δ-tantalum nitride, no spin / r2SCAN / formation energy per atom -1.0 eV per atom; vs lab value: TaN (phase not stated): formation enthalpy = -252 kJ/mol (298 K)
La8Hf15Ir16Hg intermetallic (P-4m2), no spin / r2SCAN / theoretical density 13.11 g/cm³ / cohesive energy per atom 6.90 eV per atom / D(E_F) 0.801 per eV per atom
ordered NiGe0.75Si0.25 (P2_1/m), (012) surface / the study of adsorption in HSE06+D4 (starting from r2SCAN's structures) / H* adsorption energy ΔE_ads (hybrid DFT, HSE06+D4) -0.61 eV / HSE06-D4 adsorption energy of CH3 -0.44 eV / difference in adsorption energies (H minus CH3) at the HSE06-D4 level -0.17 eV
Ta2Se (P-3m1), (0001) surface / optB86b-vdW / E_surf 0.2 J m⁻²
AlZnPSe (R3m) / HSE06+D3 / formation energy per atom -0.7 eV per atom
MoIr3 (Pm-3m) / r2SCAN / formation energy per atom -0.3 eV per atom
Sc5Se4 (scandium selenide) (I4/m), no spin / r2SCAN+rVV10 / formation energy per atom -1.6 eV per atom
Ca3ZnAl4O10 (Pca21) / HSE06 / calculated energy band gap 5.4 eV